- La5Sn2As (I4/mcm): DFT (r2SCAN) states at the Fermi level per eV per atom of its element (La 5d) 1.03, states at the Fermi level per eV per atom of its element (La 4f) 0.092, states at the Fermi level per eV per atom of its element (Sn 5s) 0.017, states at the Fermi level per eV per atom of its element (Sn 5p) 0.14, states at the Fermi level per eV per atom of its element (As 4s) 0.018, states at the Fermi level per eV per atom of its element (As 4p) 0.11